Within rev-vdW-DF2, an ordered monolayer of the thiol C8H18S (R-SH → RS* + H*, R = octyl, H* on a surface anion) on bare wurtzite ZnO(10-10) (Γ = 4.47 molecules nm⁻², 3/cell) (remark: this kind of calculation missed its lab check; such changes were mostly too negative) is found to have a change in work function after coating, taken as the vacuum-level step with band bending neglected of -0.69 eV.

Within optB88-vdW//rev-vdW-DF2, surface scission of the Co–CH3N(CH2)CH2CH2N(CH3)CH3 bond, Co(CH3N(CH2)CH2CH2N(CH3)CH3)* → Co* + CH3N(CH2)CH2CH2N(CH3)CH3*, on CoSi(100) with mixed Co/Si termination (remark: the same calculation in rev-vdW-DF2 missed its lab check; DFT didn't follow the whole path) is found to have an activation barrier relative to the adsorbed reactant of 2.07 eV.

Within CCSD(T)//ωB97X-D3(BJ), the gas-phase dissociative electron attachment e⁻ + SiH2(PMe3) → SiH(PMe3) + H⁻ (remark: not checked against measurements) is found to have a thermochemical reaction threshold ΔE(0 K) of 2.50 eV.

monoclinic (P21/c) ZrO2 with Si on 6.25% of cation sites, the dopants filling adjacent cation planes in turn, normal to the polar phase's b axis (Zr30Si2O64 cell at its equilibrium lattice parameters) was studied in r2SCAN+rVV10 (remark: the monoclinic phase is strongly distorted), where its mean Born effective charge on Si atoms equals 4.27 e, its mean Born effective charge on Zr atoms equals 5.26 e and its mean Born effective charge on O atoms equals -2.60 e.

Within r2SCAN+rVV10, monoclinic Hf0.25Zr0.75O2 (P21/c) missing 3.12% of its O atoms, with the resulting vacancies uncompensated (fully relaxed Zr24Hf8O62 supercell, one special quasi-random structure) is found to have a lattice angle β of 99.1 deg and a V per cation of 34.75 Å3.

Within TASK on r2SCAN geometries, P63mc ZnO containing 2.6×10²¹ cm⁻³ of Br_O substitutional defects (6.25% of O sites) (non-SOC calculation, ordered array of neutral impurities, host at its undoped r2SCAN lattice constants) (remark: the same calculation in HSE06 missed its lab check; the Fermi level is uncertain) is found to have a Fermi energy E_F above the valence-band maximum (VBM) of 3.535 eV and a blue shift of the absorption edge of 1.704 eV.

Within scalar-relativistic CCSD(T), a single gas-phase pair of neutral Pd and Xe atoms (lowest state found, E(AB) − E(A) − E(B)) (remark: not checked against measurements) is found to have an interaction energy at a separation of 1.6 Å of 19.10 eV, an interaction energy at a separation of 1.8 Å of 7.251 eV, an interaction energy at a separation of 2 Å of 2.225 eV, an interaction energy at a separation of 2.2 Å of 0.260 eV and an interaction energy at a separation of 2.4 Å of -0.376 eV.

Within scalar-relativistic LDA, a single gas-phase pair of neutral O and Se atoms (lowest state found, E(AB) − E(A) − E(B)) (remark: not checked against measurements) is found to have an interaction energy at a separation of 0.45 Å of 758.3 eV, an interaction energy at a separation of 0.5 Å of 555.6 eV, an interaction energy at a separation of 0.6 Å of 317.2 eV, an interaction energy at a separation of 0.7 Å of 190.1 eV, an interaction energy at a separation of 0.8 Å of 111.2 eV and an interaction energy at a separation of 0.9 Å of 61.90 eV.

Within optB88-vdW//rev-vdW-DF2, the reaction CH3N(CH3)CH2CHN(CH2)CH2* → CH2CHN(CH2)CH2* + N(CH3)2* on Si-terminated NiSi2(111) (remark: not checked against measurements) is found to have a surface reaction energy ΔE, each adsorbate in its own cell of -0.80 eV.

Al substituting for one Ru atom 0.8 Å beneath the stepped Ru(10-15) surface was studied in BEEF-vdW on rescaled rev-vdW-DF2 geometries (remark: the same calculation in rev-vdW-DF2 missed its lab check on pure metals), where its E_sub (Al replacing Ru, solid Al and Ru as references) equals -1.56 eV and its segregation energy relative to the equivalent site 3.9 Å below the surface (negative if this site is favored) equals -0.76 eV.

Within HSE06 (relaxed in HSE06), F occupying the oxygen site in a-In2O3 (former O site (4 × In, originally 2.12, 2.12, 2.18, 2.25 Å), E_F at CB edge, vs. 1/2 F2 and 1/2 O2) (remark: a learned potential made the glass; not checked against measurements; one site in one model; the ion has left its site, so it's more like an interstitial near a neutral vacancy) is found to have an E^f (q = -1) of 1.62 eV.

an O vacancy with added 2 H near the interface of amorphous Al2O3 on amorphous InGa3Zn2O8 (1.2 Å into the amorphous Al2O3 from interface 1) was studied in HISS (remark: one site in one model; one charge is only metastable; includes a wider rearrangement of the stack; the same calculation in HSE06 missed its lab check), where its (+2/+1) charge transition level above the VBM of amorphous InGa3Zn2O8 equals 5.27 eV.

Within r2SCAN+rVV10//rev-vdW-DF2, the reaction 9 Mo(s) + Al(CH3)3(g) → Mo3Al(s) + 3 Mo2C(s) + 9/2 H2(g) (remark: this method missed its lab check, putting depositions too far uphill) is found to have a reaction energy without zero-point or thermal corrections of -1.05 eV, a free energy change of the reaction at 200 °C, 1 bar of each gas of -3.31 eV, a free energy change of the reaction at 300 °C, 1 bar of each gas of -3.60 eV and a free energy change of the reaction at 400 °C, 1 bar of each gas of -3.91 eV.

nitrogen substituting for oxygen in amorphous indium gallium zinc oxide (In:Ga:Zn = 2:3:1) (on a fourfold-coordinated O site with Ga (1.87, 2.04 Å) and In (2.26, 2.41 Å) neighbors in the defect-free host) was studied in HSE06 hybrid DFT (remark: a learned potential made the glass; not checked against measurements, and a related check on crystals missed; the RPA puts such levels lower in energy; one site in one model; may include the glass's own relaxation), where its (-/+) CTL below the CBM equals 1.25 eV.

Within rev-vdW-DF2, the reaction Co(iPr-amd)* + O* → Co(CH3CH(CH2)NC(CH3)NCH(CH3)CH3)* + OH* on Co(0001) (iPr-amd: N,N'-diisopropylacetamidinate) is found to have a TS C···H distance (bond cleavage) of 1.48 angstrom, a TS H···O distance (bond formation) of 1.17 angstrom, a ν‡ (magnitude of the imaginary frequency, fixed slab) of 1118 cm-1, a net atomic Bader charges summed over the adsorbate in the transition state of -1.07 e and a ΔE_ZPE‡ for the forward reaction of -0.16 eV.

the reaction Co(iPr-amd)* + H* → Co* + HiPr-amd* on Al/Co-terminated CoAl(110) (HiPr-amd: N,N'-diisopropylacetamidine, iPr-amd: N,N'-diisopropylacetamidinate) was studied in optB88-vdW//rev-vdW-DF2 (remark: this method puts whole depositions too far uphill; the program warned about an electronic state), where its surface reaction energy ΔE, each adsorbate in its own cell equals 0.70 eV.

the gas-phase dissociative electron attachment e⁻ + EtSH → CH3CH2S + H⁻ (parent molecule: ethanethiol) was studied in CCSD(T)//ωB97X-D3(BJ) (remark: not checked against measurements), where its thermochemical reaction threshold ΔE(0 K) equals 2.95 eV.

Within ωB97M-V//r2SCAN+rVV10, the reaction Ti(OCH3)3* + CH3OH(g) → Ti(OCH3)4* + H* (on O) at a top Ti atom (originally bonded to 5 O) on adsorbate-free anatase TiO2(101) (surface unit cell of 1.55 nm²) (remark: not checked against measurements; a state may be metastable) is found to have a reaction energy of the ligand's uptake of -0.59 eV.

Within PBE0-D3(BJ), the gas-phase reaction AlH(CH3)Cl → AlH(CH3) + Cl (remark: not checked against measurements) is found to have a ΔH_298K of reaction of 495.5 kJ mol⁻¹ and a ΔrS at 298 K, 1 bar of 123 J/(mol K).

An O atom (neighbours Zn at 2.00 Å (which has 4 O), Zn at 2.05 Å (4 O), In at 2.14 Å (5 O), In at 2.29 Å (4 O); 2.5 Å from the defect) at an O vacancy (charge +1; the missing O was bonded to 3 In and 1 Ga; nearest metals In at 2.0 Å, In at 2.2 Å, In at 2.3 Å, Ga at 2.9 Å and Zn at 3.2 Å) in a-InGaZnO (In:Ga:Zn = 3:1:2) was studied in LAK on r2SCAN geometries (remark: a learned potential made the glass; this form is never the stable one in HSE06), where its l = 0 component of the spin population in the atom's PAW augmentation sphere equals 0.009 electrons and its p spin population ρ_p inside the atom's PAW sphere equals 0.093 electrons.

gaseous Hf(CH3)CpCl2 was studied in ωB97X-D3(BJ), where its electric dipole moment equals 3.59 D.

Si on N's site next to interstitial H in β-Si3N4 (P63/m) (in its lowest form at each charge) was studied in HSE06 hybrid DFT (remark: the pair may not be bound; not checked against measurements), where its (2-/0) CTL above the VBM equals 4.48 eV, its dε(0/-2)/dP, referenced to the VBM equals -10 meV/GPa and its pressure coefficient of the (0/-2) transition level relative to the conduction band, as depth below the CBM equals 23 meV/GPa.

An O atom (bonded to 3 In and 1 Zn; to 2 In and 2 Zn without the defect; 2.08 Å from the defect) at an O vacancy holding one H (charge -1; as H on metal; the missing O was bonded to 1 In, 1 Ga and 2 Zn; nearest metals Zn at 2.0 Å, Ga at 2.0 Å, In at 2.1 Å, Zn at 2.3 Å and Zn at 3.4 Å) in a-InGaZnO (In:Ga:Zn = 1:1:2) was studied in r2SCAN meta-GGA (remark: such values missed their lab check; a learned potential made the glass; it may ionize in a larger cell; metals trap two of the electrons, and in HSE06 such forms are almost never as stable as charge +1), where its ¹⁷O C_Q equals 1.55 MHz and its electric-field-gradient (EFG) asymmetry η equals 0.88.

C_O in ferroelectric orthorhombic HfO2 (charge -1, spin 1/2, on the O site with 4 Hf at a mean 2.18 Å, about C1 symmetry, nucleus: O with 4 Hf at 2.12 to 2.26 Å, 2.53 Å from the atom with the most spin) was studied in HSE06 hybrid DFT (remark: the electron may be partly the host's own), where its isotropic part of the ¹⁷O hyperfine tensor equals -33.5 MHz, its axial component of the ¹⁷O hyperfine tensor, (A∥ − A_iso)/2 equals -10.3 MHz, its ¹⁷O quadrupole coupling constant equals -1.11 MHz, its EFG asymmetry (V_xx − V_yy)/V_zz equals 0.87, its integrated spin magnetization in the atom's Voronoi volume equals 0.066 electrons and its local s-channel spin population (PAW-sphere projection) equals 0.004 electrons.